First-principles data

AsPd2 in Cc, monoclinic, point defect Pd_As[0] (8-fold site), 36-atom supercell; r2SCAN meta-GGA; DOS near E_F (about ±0.4 eV) 0.446 states/eV per atom
As2Mo in C2/m, monoclinic; DFT-LDA; DOS near E_F (about ±0.2 eV) 0.368 states/eV per atom
AlBaPdZn in R3m, rhombohedral, point defect Pd_Al[0], 32-atom supercell; HSE06 hybrid DFT; DOS near E_F (about ±0.4 eV) 0.550 states/eV per atom
Pd2SrZr in P4/mmm, tetragonal, (110) surface plane, thickness t = 4.8 Å; DFT-LDA (remark: doubtful: it includes the strain energy of another functional's geometry); γ_surf 1.16 J m-2
ilmenite-type ZnGeO3 in R-3, Au substituting for Ge, 1 in 8; r2SCAN+rVV10; total magnetic moment per cell 1 μB; maximum local spin moment 0.370 μB
AgBiPd6 in P4/mmm, tetragonal, point defect Ag_Bi[0], 32-atom supercell; HSE06 hybrid DFT; DOS near E_F (about ±0.4 eV) 0.589 states/eV per atom
CaGeMg in P31m, trigonal; SCAN+rVV10; calculated E_LUMO − E_HOMO 0.054 eV
AuCu5 in Cmmm; DFT (PBEsol); formation energy from the elements -0.02 eV/atom
Cr2F8MnZn in C2/m, monoclinic, point defect Li_i[0], 24-atom supercell; HSE06 hybrid DFT (remark: not the ground state); calculated widest gap in the density of states around E_F 2.416 eV; calculated E_LUMO − E_HOMO 2.416 eV; total magnetic moment per cell 25 μB; maximum local spin moment 4.425 μB
ordered Ga0.75Al0.25N in R3m, rhombohedral, (11-20) surface plane, thickness t = 7.9 Å; HSE06 hybrid DFT; average nearest-neighbor distance 1.874 Å; slab thickness between the outermost nuclei 6.420 Å; shortest interatomic distance 1.782 Å
La6CN2 in P-1, (110) surface, 12.4 Å film; HISS; calculated electronic band gap 0.00 eV
GeO8Ti2Zr in C222, orthorhombic, point defect V_O[0] (next to 2 Ti and 1 Zr), 72-atom supercell, referenced to the pure elements; SevenNet-0 (machine-learned potential); formation enthalpy 3.64 eV